{"compound": "polar orthorhombic Pca2₁ HfO2 with Si on an Hf site paired with a vacant O site at the 180° domain wall on (100)", "system": "with the tetragonal pattern reversed and the polar layers in register, charge 0, defect at (0, 0, 0) and (0.25, -0.25, 0.25) of the non-polar parent's cell, 3-fold O site, one defect per 51 Å² of wall, wall moving with oxygen crossing the cation plane", "method": "HSE06 on r2SCAN+rVV10 geometries", "remark": "not checked against measurements", "clean-wall barrier for an equal wall area [eV]": 0.097}
{"compound": "Mg(Hf) substitutional point defect at the 180° domain wall with (100) wall plane in FE orthorhombic Pca2_1 HfO2", "system": "with the tetragonal pattern reversed and the polar layers in register, charge -2, defect at (0, 0, 0) of the non-polar parent's cell, one defect per 51 Å² of wall, wall moving with oxygen crossing the cation plane", "method": "PBEsol on r2SCAN+rVV10 geometries", "remark": "not checked against measurements", "clean-wall barrier for an equal wall area [eV]": 0.103}
{"compound": "V_O at the 180° domain wall parallel to (010) in the polar orthorhombic Pca2₁ phase of HfO2", "system": "with the tetragonal pattern reversed and the polar layers in register, which is locally Pbca, at +1% biaxial strain across the polar axis, charge +2, defect at (0.25, 0.75, 0.25) of the non-polar parent's cell, 3-fold O site, one defect per 53 Å² of wall, wall moving with oxygen crossing the cation plane", "method": "HSE06 on r2SCAN+rVV10 geometries", "remark": "not checked against measurements", "clean-wall barrier for an equal wall area [eV]": 0.973}
{"compound": "N in place of O at the 180° domain wall on (010) in polar orthorhombic (Pca21) HfO2", "system": "with the tetragonal pattern reversed and the polar layers in register, which is locally Pbca, at -2% biaxial strain across the polar axis, charge -1, defect at (0.25, 0.75, 0.25) of the non-polar parent's cell, 3-fold O site, one defect per 52 Å² of wall, wall moving with oxygen crossing the cation plane", "method": "LDA on r2SCAN+rVV10 geometries", "remark": "not checked against measurements", "clean-wall barrier for an equal wall area [eV]": 0.775}